Calculations on Ag$_{3}$AsS$_{4}$ [Pmn2$_{1}$] with an optimally tuned hybrid with spin-orbit coupling yield a calculated band-gap energy of 1.74 eV. With r²SCANh, we obtain for CuTi2O2(PO4)2 [P21/c] (remark: the magnetic order is undecided) a max. atomic moment of 0.75 Bohr magnetons, a magnetisation μ$_{0M}$ of 0.07 T and an energetic preference for ferromagnetism over the lowest-lying alternative ordering of 0.0 meV per magnetic atom. With DFT-r2SCAN, we obtain for HfScSb [I4/mmm] an E$_{form}$ of -0.74 eV atom⁻¹. With r²SCAN+rVV10, we obtain for Li$_{2}$O [Fm$\bar{3}$m] a shear modulus G of 77 GPa and a Young's modulus (Y) of 179 GPa. Experimentally, it has a Young's modulus of 140 GPa (ceramic). With perturbation theory (r²SCAN), we obtain for CaFe2O4-type Co$_{2}$CaO$_{4}$ an AMSET input high-frequency relative permittivity of 7.5. Calculations on BaAgS$_{2}$O$_{8}$ [C2/m] with DFT-r2SCAN yield a frequency of the softest optical mode at the Brillouin-zone center of 54 cm⁻¹. With DFT-r2SCAN, we obtain for Sc$_{5}$AsSe$_{4}$ [Immm] a ρ$_{ph}$(300 K) along the most conductive axis of 35.06 μΩ-cm. With r²SCANh, we obtain for Ta$_{2}$O$_{5}$ [Pmmn] a low-frequency dielectric constant of 35.4. In the lab, Ta2O5 (phase not stated) shows a static permittivity of 26. Calculations on the (0 0 1) surface of PtCeSi$_{2}$ [Cmcm] with DFT-r2SCAN yield a γ$_{surf}$ of 1.25 J/m². Calculations on Hf$_{5}$Te$_{4}$ [I4/m] with r²SCAN+rVV10 yield a crystal density of 10.86 g/cm³, an energy above the lowest-energy combination of other phases of 10 meV per atom, a cohesive energy of 5.57 eV atom⁻¹ and a DOS(E$_{F}$) of 0.57 per eV per atom. Calculations on GaZnAsS [R3m] with DFT-r2SCAN yield an e-ph coupling parameter for 0.05 doped holes per atom using the r²SCAN functional of 0.30, an ω$_{log}$ (r2SCAN, 0.05 holes/atom) of 16.2 meV, a T$_{c}$ (anisotropic, r2SCAN, 0.05 holes/atom) of 0.0 K and a superconducting critical temperature T$_{c}$ at a hole concentration of 0.05 per atom in r2SCAN of 0.0 K. Calculations on Ag₂SrSiTe₄ [I222] with DFT-r2SCAN yield a cell volume per atom of 31.1 Å³ per atom. Calculations on In$_{2}$ZnTe$_{4}$ [I$\bar{4}$] with DFT-r2SCAN yield an optical dielectric constant of 8.53, a frequency of the softest optical mode at the Brillouin-zone center of 52 cm⁻¹, a highest Γ-point phonon frequency including LO–TO splitting of 191 cm⁻¹ and a maximum eigenvalue of the total (electronic + ionic) static dielectric tensor of 11.9. With DFT-r2SCAN, we obtain for the (2 1 3) surface of PbTe$_{2}$ [I4/mcm] a γ$_{surf}$ of 0.22 J/m². With DFT-r2SCAN, we obtain for the (130) surface of CaNiGa2 [Cmcm] (no spin) a γ$_{surf}$ of 1.05 J/m². Calculations on Gd$_{3}$WO$_{9}$B [P6$_{3}$] with HSE06, on the structure from r²SCAN, of the electrons alone, at long wavelengths yield a birefringence at the HSE06 level of 0.020 and a refractive index from the HSE06 hybrid functional of 1.999.